According to PBEsol, orthorhombic intermetallic Ta₅Au in Cmmm has a magnetic moment of 0.00 Bohr magnetons per atom.
According to r2SCAN+U, rhombohedral cadmium nickel iron oxide CdNiFe₄O₈ in R3m has a V/N of 11.2 Å³/atom.
According to r2SCAN, alpha-magnesium silver antimonide has a magnetic moment of 0.00 Bohr magnetons per atom.
According to r2SCAN, tetragonal intermetallic V₅Mo₄Al in P4/mmm has an incompressibility of 200 GPa.